r2SCAN+rVV10 gives the short-circuited Ag/PbZr0.5Ti0.5O3/Ag heterostructure (tetragonal P4mm film, all layers (001)-oriented) (16 cation planes thick, ending in (Zr,Ti)O2 below and PbO above, ordered alloy, fcc Ag strained to fit the film, single domain, polarized away from the top interface) (remark: not checked against measurements; an interface reacted) a through-thickness electric field in the film (positive along P, negative against it) of -3.8 MV/cm. HSE06-D3(BJ)//r2SCAN+rVV10 predicts that the reaction Hf(acnac)2* + 2 F* → Hf vacancy + HfF2(acnac)2(g) (acnac = 4-iminopent-2-en-2-olate) at a top Hf atom (originally bonded to 6 F; already out on the surface, 6.3 Å from its lattice site) on fluorinated monoclinic HfO2(-111), with 18.3 F per nm² (in a rebuilt form of the surface, 1.31 nm² cell) (remark: not checked against measurements; the surface has many rebuilt forms, and lower ones may exist; the surface is metastable, as it has a lower form) has an E_des(etch product) of 3.97 eV. r2SCAN ΔSCF on r2SCAN+rVV10 geometries predicts that an O atom (bonded to O, and to N of the surface) of intact adsorbed O2 on clean GaN(10-10) (surface concentration Γ = 1.01 nm⁻²) (remark: not checked against measurements; less sure, as electrons probably drifted into a level that the hole pulls down) has an O 1s chemical shift referenced to the oxygen atom bonded to 2 H in the free H2O molecule of -1.93 eV and a final-state effect on the O 1s core-electron binding energy shift from O bonded to 2 H in gaseous H2O of -3.88 eV. DD-PBE0 on HSE06 geometries predicts that a vanadium-for-Si substitution in sinoite (Si2N2O) (charge -2, spin 3/2, about C1 symmetry, nucleus: Si with 1 O at 1.64 Å and 3 N at 1.65 to 1.75 Å, 3.06 Å from the atom with the most spin) (remark: the isotropic part lacks core polarization) has a ²⁹Si isotropic hyperfine coupling constant of -7.72 MHz and a ²⁹Si anisotropic HFCC A_aniso (A∥ = A_iso + 2A_aniso) of -0.54 MHz. r²SCAN predicts that the Al_Si–V_Si center in 4H-SiC (hexagonal and quasi-cubic Si sites, net spin 1 μB at charge 0 and 2 μB at charge -1, metastable configuration at charge 0) (remark: the same atoms are lower as another defect; may be a broken-symmetry spin state; the spin is unsure; the pair isn't bound at some charges; such energies were too low in their lab check) has a vertical emission energy for radiative electron capture at charge state 0 of 2.10 eV, a vertical defect-to-conduction-band transition energy, initial charge -1 of 2.44 eV, an E_em for hole capture at q = -1 (vertical, if radiative) of 0.17 eV and a vertical excitation energy from the VBM to the defect level, initial charge state 0 of 0.51 eV. r²SCAN predicts that an O atom (neighbours Ga at 1.82 Å (which has 4 O), Ga at 1.83 Å (3 O), In at 2.22 Å (6 O); 4.03 Å from the defect) at an O vacancy holding one H (charge 0; as H on metal; the missing O was bonded to 3 In; nearest metals In at 2.0 Å, In at 2.1 Å, Ga at 2.4 Å, In at 2.6 Å and Ga at 3.1 Å) in amorphous In-Ga-Zn oxide (In:Ga:Zn = 2:3:1) (remark: not checked against measurements; a learned potential made the glass; it may ionize in a larger cell; this form is never the stable one in HSE06) has an oxygen-17 isotropic hyperfine coupling (HFC) of -48.1 MHz, a principal ¹⁷O HFCC (smallest in magnitude) of -35.5 MHz, a principal ¹⁷O hyperfine coupling constant of intermediate magnitude of -35.9 MHz and a largest-magnitude ¹⁷O A-tensor principal component of -72.9 MHz. r2SCAN + T-matrix and Boltzmann transport gives Cu_Zn in wurtzite ZnO (P63mc) (charge state +1, 2 unpaired electrons, free-carrier scattering neglected, defect concentration 1 × 10²⁰ cm⁻³, directionally averaged) (remark: this method missed its lab check on dopants that give free carriers; the defect's scattering is probably a little low; leaves out scattering by the defect's spin or reorientation; the change in the bonds probably reaches beyond the atoms calculated; sensitive to a small gap between the defect's levels) a lattice contribution to thermal conductivity at 300 K including boundary scattering with L_b = 20 nm of 10.0 W/m·K, a lattice contribution to thermal conductivity at 300 K including boundary scattering with L_b = 100 nm of 18.9 W/m·K and a lattice contribution to thermal conductivity at 300 K including boundary scattering with L_b = 1000 nm of 29.6 W/m·K. PBEsol ΔSCF on r2SCAN+rVV10 geometries predicts that a Cl atom (bonded to Si; Cl-Si 2.09 Å; one of 2 alike) of intact adsorbed Si2Cl6 on bare (0001) face of beta-Si3N4 (surface concentration Γ = 0.67 nm⁻²) (remark: not checked against measurements; the surface is metastable, as it has a lower form; partly dissociated, with a bond stretched by over 18%; at best metastable, as a reacted form is lower) has a Cl 2p3/2 core-level shift (CLS) from the line of Cl bound to Si in gas-phase Si2Cl6 of -1.68 eV. r²SCAN predicts that Ir at the Σ3 (112)[1-10] symmetric tilt grain boundary in bcc Mo (substituting on the most compressed Mo site, one solute atom per 0.73 nm²) (remark: this method missed its lab check) has a segregation energy from substitutional solution in bulk molybdenum (negative when the solute is bound) of -0.18 eV. harmonic transition-state theory on RPBE//rev-vdW-DF2 gives the reaction Ir(EtCp)(chd)* + O* → Ir(chd)* + cyclo[C(CH2CH3)(O)CHCHCHCH]* on Ir(211) (chd: 1,3-cyclohexadiene) (remark: a much lower path may exist; only an estimate, as no saddle converged) a lg(k_rev/s⁻¹) at 300 °C, site-normalised, unit coverages of -24.2. GGA-PBEsol gives the band of the Si-O stretch of OH bonded to Si (mixed with the antisymmetric Si-O stretch of O bonded to two Si; the lower in wavenumber of 2 such; 2 modes per cell) at the reacting site after the step O-H* + O-SiMe2(NMe2)* → (O)2SiMe2* + HNMe2 (earlier: SiMe2(NMe2)2 binds at O-H and loses NMe2 as HNMe2) on amorphous SiO2 surface model (OH coverage = 4.1 nm⁻²) (in-plane cell area of 1.5 nm²) (remark: not checked against measurements; one small patch, and a learned potential made the glass; the product may have lower forms; rough, from few k-points) a sum of the two in-plane components of the infrared intensity per cell of 300 km/mol. ωB97M-V/SMD//B3LYP-D4 gives TS3, aqueous H2O2 attack on the Ga-O bond of Ga(OH)F(H2O)-OGa(OH)2(H2O) (Ga2O3 cluster), O-O bond of H2O2 retained (3 further explicit waters, etchant at 1 mol/L, a path on which the metal first binds the new group; at this point: Ga-O breaks and H transfer) a Ga-O WBO (bond to leaving group) of 0.11, a q_IAO(central Ga) of 1.37 e and a leaving-oxygen IAO charge of -0.83 e.